Calculated properties

Crystal & Case & Functional & Remark & Result \\
\hline
α-cristobalite SiO$_{2}$(101) with 2.4 OSiMe3 and 2.4 OH per nm² & reaction O-H* + WF6 → O-WF5* + HF (first ligand exchange), slab area 1.63 nm² per cell & rev-vdW-DF2//r2SCAN+rVV10 & r2SCAN+rVV10 missed its lab check on barriers & barrier height ΔE‡ referenced to the adsorbed reactant state 1.02 eV; E$_{TS}$ relative to the separated reactants 0.80 eV; reverse activation energy relative to the adsorbed products 1.04 eV; overall energy barrier including desorption (largest rise from any state to a subsequent one) 1.02 eV \\
Ge(100)-(2×1), with one H on each dimer atom & etch step (*Ge)2(*GeH)GeH + H2O(g) + H2O(g) → (*Ge)2GeH(OH) + *GeH2 + H2O(g) (H2O breaking the Ge-Ge dimer bond, with a second H2O as the proton's relay), 1.28 nm² cell & HSE06-D3(BJ)//r2SCAN+rVV10 with a ωB97M-V cluster correction & r2SCAN+rVV10 missed its lab check on barriers & ΔE‡ relative to the adsorbed reactants 1.37 eV; overall energy barrier (largest increase from any state to a subsequent one, including desorption) 1.37 eV \\
H-saturated Si(100)-(2×1) dimer surface, one H per dimer atom & reaction Si-H* + V(NMe2)4 → Si-V(NMe2)3* + HNMe2 (ligand exchange on a hydrogen-ended surface), periodic surface cell, 1.18 nm² & HSE06-D3(BJ)//r2SCAN+rVV10 with a ωB97M-V cluster correction & not checked against measurements; a lower path may exist & forward reaction barrier from the adsorbed state 1.03 eV; transition state energy with respect to the isolated reactants 0.26 eV; reverse activation energy from the adsorbed products 0.47 eV; overall energy barrier including desorption (largest rise from any state to a later one) 1.03 eV \\
a-Si$_{3}$N$_{4}$ surface at coverages of 4.3 nm⁻² for NH$_{2}$ and 4.3 nm⁻² for NH & etch step (*N)SiF3 + HF(g) + H2O(g) → *NH + H2O(g) + SiF4(g) (HF breaking the last Si-N back bond, with H2O as the proton's relay; once the site has reacted with 2 HF; the site also has a dative bond to *NH2), Si site, nearest neighbors before the step: F 1.61 Å, F 1.61 Å, F 1.63 Å, N 1.72 Å, N 2.15 Å, bond broken: 1.72 Å, cell area: 1.16 nm² & HSE06-D3(BJ)//r2SCAN+rVV10 with a CCSD(T) cluster correction & r2SCAN+rVV10 missed its lab check on barriers; a higher saddle may lie on the way; its edge-sharing tetrahedra may be unusually reactive; one patch of a glass that a learned potential made; one site of one small amorphous model; the surface is metastable, as it has a lower form & ΔE‡ relative to the adsorbed reactants 1.76 eV \\
H-covered Si$_{0.5}$Ge$_{0.5}$(100) surface (2×1, 1 H on each dimer atom) & etch step H2O2(g) → H2O (near the surface, with no covalent bond to it) + O (on the site's neighbour Si and a further Si), with the surface's Si-Si parted (the first reaction of H2O2 near the Ge-Si back bond of (*Ge)(*Si)(*SiH)GeH), near the site: one Si that starts bonded to Si at 2.34, Si at 2.36, Si at 2.39 and Ge at 2.40 Å, 1.22 nm² cell & HSE06-D3(BJ)//r2SCAN+rVV10 with a ωB97M-V cluster correction & r2SCAN+rVV10 missed its lab check on barriers; another bond may react more easily; one random arrangement of the alloy & ΔE‡ relative to the adsorbed reactants 1.34 eV; barrier height relative to the separated reactants 1.07 eV; reverse barrier height 6.13 eV; effective activation energy E$_{a}$,eff (greatest rise from any state to any later state) 1.34 eV \\